Computed values

Al-doped polar orthorhombic HfO₂ (Pca2₁) with Al on 6.25% of cation sites and charge-compensating vacancies on 1.56% of O sites (biaxially strained (+1%) (001) film, single Hf₃₀Al₂O₆₃ SQS, coherent polarization reversal, O-crossing path through Pbcm (cation planes traversed)) was studied in r²SCAN+rVV10 (remark: this method missed its lab check; real films switch at far lower fields), where its intrinsic coercive field for forward switching, from the steepest slope of the energy path equals 19.9 MV/cm and its intrinsic coercive field for backward switching, from the steepest slope of the energy path equals 16.3 MV/cm.